{"compound": "Al", "space_group": "Fm-3m", "system": "in compression along [110], other stresses relaxed", "method": "r²SCAN", "remark": "past the peak, where the crystal may have given way; past the first instability in r2SCAN", "E_strain at 25.5% compressive strain [meV/atom]": 1227.0}
{"compound": "InP", "space_group": "F-43m", "system": "in shear on (111) along [-1-12], other stresses relaxed", "method": "r²SCAN", "deformation energy (21% strain in shear) [meV/atom]": 111.4, "deformation energy (24.5% strain in shear) [meV/atom]": 153.3, "deformation energy (28% strain in shear) [meV/atom]": 200.4}